Calculated properties

- BaNiSn₃ [I4mm, no. 107], -1% biaxial strain parallel to (001): PET-OMAD-S (machine-learned potential) (remark: without LO-TO splitting) highest zone-center phonon 205 cm⁻¹
- Pd2Zn3 [P-3m1]: HSE03 (remark: without LO-TO splitting) highest zone-center phonon 212 cm⁻¹
- Ca₂AuCu₃ [Cm, no. 8]: r2SCAN+SOC volume 19.1 Å³ per atom
- Be₃ZnSe₄ [P4̄3m, no. 215], +0.5% biaxial strain parallel to (110): M05-2X theoretical smallest direct gap 5.670 eV
- AgLi₂LaP₂ [P3̄m1, no. 164]: GW (G0W0 from r2SCAN) theoretical band gap 0.68 eV
- ordered Si₀.₅Ge₀.₅ [P2₁, no. 4], -3% axial strain in the [100] direction: r²SCAN energy relative to the unstrained cell 10.76 meV/atom, uniaxial stress, positive in tension -5.935 GPa
- VTe₂ [R3m, no. 160], at the lattice parameters of TaTe₂: DFT-LDA magnetic moment 0.27 μB per atom
- Na₃VS₂Se₂ [Cmm2, no. 35]: vdW-DF2 formation energy -1.11 eV per atom
- CuAgCdSnSSe₃ [P1, no. 1]: r2SCAN+D3(BJ) (remark: doubtful: it includes the strain energy of another functional's geometry) formation energy -0.44 eV per atom
- PtNiTe₄ [C2/m, no. 12]: SCAN+rVV10 (remark: doubtful: it includes the strain energy of another functional's geometry) formation energy -0.38 eV per atom
- LaCoH6 [R-3m], -0.5% biaxial strain in the (0001) plane: DFT-LDA theoretical band gap 1.56 eV
- MgAg₂Al₂ [C2/m, no. 12], external pressure of 4.5 GPa: r²SCAN lowest optical phonon at the zone centre (negative if imaginary) 69.35 cm⁻¹